Calculated properties

| Compound | System | Theory | Remark | ⁶⁹Ga isotropic hyperfine coupling [MHz] | ⁶⁹Ga anisotropic hyperfine parameter b (A∥ = a + 2b) [MHz] |
|---|---|---|---|---|---|
| wurtzite gallium mononitride | vacancy-S pair (V_{Ga}–S_{N}), charge 0, spin 1, about C1 symmetry, nucleus: Ga with 4 N at 1.92 to 1.95 Å, 1.93 Å from the atom with the most spin | PBEsol on HSE06 geometries | the isotropic part lacks core polarization | -41.3 | -0.14 |